DFT results

| formula | functional | remark | calculated bandgap without tail states [eV] |
|---|---|---|---|
| a-As–Sb–Te–Se (17 at.% As, 13 at.% Sb, 14.7 at.% Te and 55.3 at.% Se) | HSE06 | a learned potential made the glass; the network and its density may be an artifact of the potential | 1.819 |
| a-Sb–Se (22 at.% Sb and 78 at.% Se) | HSE06 | a learned potential made the glass; the network and its density may be an artifact of the potential | 1.984 |